- 3R-molybdenum(IV) sulfide (R3m), atomically thin sheet, 2 layers thick: PBE0@PBE (remark: doubtful) electron affinity χ 3.48 eV [expt.: MoS2 (P63/mmc): electron affinity 4 eV]
- indium monotelluride (P6$_{3}$/mmc), atomically thin sheet, 1 monolayer: PBE+D3 electron affinity χ 3.69 eV
- Ga$_{5}$In$_{3}$Se$_{8}$ (Cm), atomically thin sheet, 1 monolayer: PBE+D3 electron affinity χ 3.93 eV
- chalcopyrite AIS (I$\bar{4}$2d), (110) facet, 4.1 Å thin film: HSE06@PBE electron affinity χ 3.78 eV
- GeBi$_{2}$Te$_{4}$ (R3m), atomically thin sheet, 1 monolayer: HSE06 (remark: doubtful) electron affinity χ 4.86 eV
- ZnMg$_{2}$O$_{3}$ (P$\bar{3}$m1), (10$\bar{1}$0) facet, 10.4 Å thin film: HSE06 electron affinity χ 3.72 eV
- AlScY$_{2}$O$_{6}$, film with its surfaces parallel to the (11$\bar{2}$0) planes, ca. 8 Å thick, outermost oxygen exchanged for selenium: optB88-vdW electron affinity χ 4.55 eV
- In$_{3}$NPSb (P3m1), (11$\bar{2}$0) facet, 4.0 Å thin film: r2SCAN electron affinity χ 3.68 eV
- In$_{2}$CTe (R3m), (11$\bar{2}$0) facet, 8.0 Å thin film: PBE electron affinity χ 4.21 eV
- germanium-I, (001) facet, d$_{slab}$ = 8.5 Å, hydrogen termination: PBEsol electron affinity χ 3.60 eV
- Al$_{2}$AsSb (P3m1), (11$\bar{2}$0) facet, 4.2 Å thin film: PBE+D3 electron affinity χ 3.81 eV
- TiPtSe3Te (Pm), sheet, 1 layer: r²SCAN+rVV10 (remark: doubtful) electron affinity χ 4.91 eV
- NbGaS$_{2}$Se$_{2}$ (Pm), atomically thin sheet, 2 layers thick: HSE03 (remark: doubtful) electron affinity χ 5.36 eV
- AlY$_{3}$O$_{6}$ (Cm), (010) facet, 6.9 Å thin film: PBEsol electron affinity χ 1.77 eV
- ZnCdMgTe$_{3}$ (P6$_{3}$mc), (10$\bar{1}$0) facet, 7.7 Å thin film: PBEsol electron affinity χ 3.70 eV
- dicopper oxide (Pn$\bar{3}$m), (111) facet, 4.9 Å thin film: PBEsol electron affinity χ 4.47 eV [expt.: Cu2O (cuprite, Pn-3m): electron affinity 3.3 eV (approximate)]
- mercuric telluride (F$\bar{4}$3m), (110) facet, 14.1 Å thin film: RPBE+D3(BJ) electron affinity χ 4.20 eV [expt.: HgTe (F-43m): electron affinity 5.5 eV]
- TiBrCl (P4/nmm), (100) facet, 9.2 Å thin film: PBEsol electron affinity χ 3.49 eV
- InScN$_{2}$ (R$\bar{3}$m), (11$\bar{2}$0) facet, 6.6 Å thin film: PBEsol electron affinity χ 4.10 eV
- GaSb, (10-10) film, about 8 Å thick: PBEsol electron affinity χ 4.09 eV
- rutile germanium oxide, (001) facet, 11.6 Å thin film: r2SCAN electron affinity χ 6.04 eV
- B$_{2}$AsSb (R3m), (11$\bar{2}$0) facet, 8.9 Å thin film: r2SCAN electron affinity χ 4.57 eV
- SrSiN$_{2}$ (P2$_{1}$/c), (010) facet, 7.3 Å thin film: PBE electron affinity χ 1.67 eV
- W$_{2}$Se$_{3}$Te (Pmn2$_{1}$), atomically thin sheet, 1 monolayer: HSE06@PBE (remark: doubtful) electron affinity χ 2.92 eV
- AlGa2P3 (Cmc21), (100) surface, 11.6 Å film: rSCAN electron affinity χ 3.88 eV
- indium monosulfide (P6$_{3}$/mmc), atomically thin sheet, 4 layers thick: HSE06 electron affinity χ 4.43 eV
- Al$_{6}$P$_{4}$SbAs (Cm), (010) facet, 17.9 Å thin film: PBEsol electron affinity χ 4.58 eV
- wurtzite zinc(II) sulfide (P6$_{3}$mc), (10$\bar{1}$0) facet, 13.3 Å thin film: PBEsol+D3(BJ) electron affinity χ 3.93 eV [expt.: ZnS (cubic, F-43m): electron affinity 3.9 eV (298 K)]
- aluminum arsenide, film with its surfaces parallel to the (10$\bar{1}$0) planes, ca. 14 Å thick, outermost arsenic exchanged for phosphorus: HSE06@PBE electron affinity χ 3.61 eV
- As2Se3 (C2/m), sheet, 1 layer: LDA electron affinity χ 4.42 eV
- magnesium tetrahydroaluminate (P$\bar{3}$m1), atomically thin sheet, 1 monolayer: LDA electron affinity χ 3.43 eV
- SnGeSe$_{2}$S$_{2}$, atomically thin sheet: HSE06@PBE electron affinity χ 5.40 eV